Calculated properties

Calculations on a T-phase (P42/nmc) HfO2 (112) film with 8 layers of metal ions and vacuum on both sides (indexed with a = 3.6 Å, b = 3.6 Å, c = 5.2 Å, coverage of 1 NH3 per 36 Å² on each surface) with r²SCAN+rVV10 (remark: not checked against measurements; it may have no barrier to the lower form; sensitive to the arrangement of H; only metastable) yield an effective coordination number in cation layer 7, counted from the surface with the higher vacuum level of 6.1 and an effective coordination number in cation layer 8, counted from the surface with the higher vacuum level of 5.7.